1. Ga-Zn-O in the amorphous phase (Ga:Zn at. ratio 5:1), O atom (bonded to 3 Ga; 3.63 Å from the defect) at interstitial H (charge +1; as a hydroxyl; nearest metals Ga at 2.3 Å, Ga at 2.4 Å, Ga at 2.7 Å, Ga at 2.9 Å and Ga at 3.0 Å): LAK on r2SCAN geometries (remark: such values missed their lab check; a learned potential made the glass) ¹⁷O quadrupolar coupling constant C_Q 6.31 MHz
2. In-Ga-Zn oxide (amorphous, 3:2:1 metal atomic ratio), O atom (bonded to 2 In, 1 Ga and 1 Zn; 3.30 Å from the defect) at an O vacancy (charge 0; the missing O was bonded to 1 In, 1 Ga and 1 Zn; nearest metals In at 1.8 Å, Ga at 2.5 Å, Zn at 2.6 Å, Zn at 2.7 Å and In at 3.3 Å): HSE06 on r2SCAN geometries (remark: such values missed their lab check; a learned potential made the glass; it may ionize in a larger cell) ¹⁷O quadrupolar coupling constant C_Q -2.71 MHz
3. amorphous In-Ga-Zn oxide (In:Ga:Zn = 2:3:1), O atom (bonded to 1 In and 2 Ga; 3.08 Å from the defect) at an O vacancy (charge 0; the missing O was bonded to 2 In, 1 Ga and 1 Zn; nearest metals Zn at 1.6 Å, Ga at 1.7 Å, In at 2.4 Å, In at 2.6 Å and In at 3.5 Å): HSE06 on r2SCAN geometries (remark: such values missed their lab check; a learned potential made the glass) ¹⁷O quadrupolar coupling constant C_Q 5.29 MHz
4. In-Ga-Zn oxide (amorphous, 1:4:1 metal atomic ratio), O atom (bonded to 2 In, 1 Ga and 1 Zn at 1.83 to 2.28 Å), defect-free, melt-quenched sample 7: r²SCAN (remark: such values missed their lab check; a learned potential made the glass) ¹⁷O quadrupolar coupling constant C_Q -3.28 MHz, EFG asymmetry parameter η 0.76
5. In-Zn-O in the amorphous phase (In:Zn at. ratio 2:1), O atom (bonded to 3 In and 1 Zn at 2.09 to 2.18 Å), defect-free, melt-quenched sample 8: HSE06 on r2SCAN geometries (remark: such values missed their lab check; a learned potential made the glass) ¹⁷O quadrupolar coupling constant C_Q 2.70 MHz
6. In-Ga-Zn oxide (amorphous, 5:1:6 metal atomic ratio), O atom (bonded to 3 In and 1 Zn; 2.98 Å from the defect) at an O vacancy (charge 0; the missing O was bonded to 3 In and 1 Zn; nearest metals Zn at 1.6 Å, In at 2.1 Å, In at 2.3 Å, In at 2.8 Å and In at 2.9 Å): HSE06 on r2SCAN geometries (remark: such values missed their lab check; a learned potential made the glass) ¹⁷O quadrupolar coupling constant C_Q -2.48 MHz
7. In-Ga-O in the amorphous phase (In:Ga at. ratio 2:1), O atom (bonded to 1 In and 2 Ga; 3.42 Å from the defect) at an O vacancy (charge +2; the missing O was bonded to 2 In and 2 Ga; nearest metals Ga at 2.3 Å, Ga at 2.3 Å, In at 2.4 Å, In at 2.4 Å and In at 3.6 Å): HSE06 on r2SCAN geometries (remark: such values missed their lab check; a learned potential made the glass) ¹⁷O quadrupolar coupling constant C_Q 6.23 MHz
8. In-Ga-Zn oxide (amorphous, 1:3:6 metal atomic ratio), O atom (bonded to 1 In and 3 Zn; 2.58 Å from the defect) at interstitial H (charge -1; as H on metal; nearest metals Zn at 1.7 Å, Zn at 1.8 Å, Zn at 1.9 Å, Zn at 2.4 Å and Ga at 3.1 Å): r²SCAN (remark: such values missed their lab check; a learned potential made the glass; usually not the lowest form at this charge; includes a lasting rearrangement of the glass) ¹⁷O quadrupolar coupling constant C_Q 2.33 MHz, EFG asymmetry parameter η 0.45
9. amorphous In-Ga oxide (In:Ga = 1:5), O atom (bonded to 1 In and 2 Ga; 2.94 Å from the defect) at an O vacancy (charge 0; the missing O was bonded to 3 Ga; nearest metals Ga at 1.5 Å, Ga at 1.6 Å, Ga at 2.3 Å, In at 3.5 Å and Ga at 3.7 Å): LAK on r2SCAN geometries (remark: such values missed their lab check; a learned potential made the glass; the sign means little, as η is near 1) ¹⁷O quadrupolar coupling constant C_Q 4.79 MHz
10. In-Ga-Zn oxide (amorphous, 1:2:1 metal atomic ratio), O atom (bonded to 1 In, 2 Ga and 1 Zn; 3.36 Å from the defect) at an O vacancy holding one H (charge -1; as H on metal; the missing O was bonded to 1 In and 2 Zn; nearest metals Zn at 1.7 Å, Zn at 1.9 Å, In at 2.3 Å, Ga at 3.3 Å and Ga at 3.7 Å): r²SCAN (remark: such values missed their lab check; a learned potential made the glass; metals trap two of the electrons, and in HSE06 such forms are almost never as stable as charge +1) ¹⁷O quadrupolar coupling constant C_Q 2.27 MHz, EFG asymmetry parameter η 0.42
11. In-Ga-O in the amorphous phase (In:Ga at. ratio 1:2), O atom (bonded to 1 In and 2 Ga; 3.91 Å from the defect) at an O vacancy (charge +2; the missing O was bonded to 3 Ga; nearest metals Ga at 2.0 Å, Ga at 2.1 Å, Ga at 2.2 Å, In at 3.2 Å and Ga at 3.7 Å): HSE06 on r2SCAN geometries (remark: such values missed their lab check; a learned potential made the glass; includes a lasting rearrangement of the glass) ¹⁷O quadrupolar coupling constant C_Q 5.51 MHz
12. In-Ga-O in the amorphous phase (In:Ga at. ratio 3:1), O atom (neighbours Ga at 1.86 Å (which has 5 O), In at 2.19 Å (6 O), In at 2.23 Å (4 O), In at 2.24 Å (6 O); 3.26 Å from the defect) at an O vacancy holding one H (charge -1; as H on metal; the missing O was bonded to 4 In; nearest metals In at 2.0 Å, In at 2.3 Å, In at 2.3 Å, In at 2.3 Å and In at 3.6 Å): HSE06 on r2SCAN geometries (remark: such values missed their lab check; a learned potential made the glass; it may ionize in a larger cell; metals trap two of the electrons, and in HSE06 such forms are almost never as stable as charge +1; the sign means little, as η is near 1) ¹⁷O quadrupolar coupling constant C_Q 2.78 MHz, EFG asymmetry parameter η 0.96
13. amorphous InGaZnO4 (cooled at 3 K/ps), O atom (bonded to 2 In and 1 Ga; to 2 In, 1 Ga and 1 Zn without the defect; 3.45 Å from the defect) at interstitial H (charge +1; as a hydroxyl; nearest metals Zn at 2.3 Å, Zn at 2.4 Å, Zn at 2.5 Å, Ga at 2.6 Å and In at 2.9 Å): r²SCAN (remark: such values missed their lab check; a learned potential made the glass; includes a lasting rearrangement of the glass) ¹⁷O quadrupolar coupling constant C_Q -4.64 MHz, EFG asymmetry parameter η 0.58
14. amorphous Ga-Zn oxide (Ga:Zn = 1:5), O atom (bonded to 1 Ga and 2 Zn; 2.94 Å from the defect) at an O vacancy holding two H (charge 0; as two H on metals; the missing O was bonded to 1 Ga and 3 Zn; nearest metals Ga at 1.8 Å, Zn at 2.0 Å, Zn at 2.7 Å, Zn at 2.8 Å and Zn at 3.1 Å): r²SCAN (remark: such values missed their lab check; a learned potential made the glass) ¹⁷O quadrupolar coupling constant C_Q 5.47 MHz, EFG asymmetry parameter η 0.71
15. amorphous In-Ga-Zn oxide (In:Ga:Zn = 2:1:2), O atom (bonded to 3 In and 1 Zn at 2.01 to 2.24 Å), defect-free, quenched sample 6: r²SCAN (remark: such values missed their lab check; a learned potential made the glass; the sign means little, as η is near 1) ¹⁷O quadrupolar coupling constant C_Q -2.35 MHz, EFG asymmetry parameter η 0.92
16. In-Zn-O in the amorphous phase (In:Zn at. ratio 5:1), O atom (bonded to 4 In at 2.08 to 2.27 Å), defect-free, melt-quenched sample 3: HSE06 on r2SCAN geometries (remark: such values missed their lab check; a learned potential made the glass) ¹⁷O quadrupolar coupling constant C_Q -2.62 MHz